CdZn2Se3 [Cc], (010) surface, 12.3 Å film by HSE06 => electron affinity χ 3.8 eV
MgO [P63mc], (11-20) surface, 8.1 Å film by HISS => computed lowest direct bandgap 5.307 eV; vs expt.: bulk MgO (Fm-3m): band gap = 7.8 eV (direct)
NaLi2CoF6 [R3] by PBEsol0 (remark: doubtful) => computed maximum gap around the Fermi energy 4.620 eV
V2GaC MAX phase, substitutional nickel impurity at the gallium site, 1/8 substitution by PBEsol => substitutional energy 0.9 eV